DFT results

Within HISS, Ba3Cu2P4 (C2/m) (on the lattice of Ba3Ag2P4) is found to have a DOS near E_F (about ±0.2 eV) of 0.154 states/eV per atom.

Within SOGGA, ZrRh6Au2 (Immm) is found to have a DOS near E_F (about ±0.2 eV) of 1.206 states/eV per atom.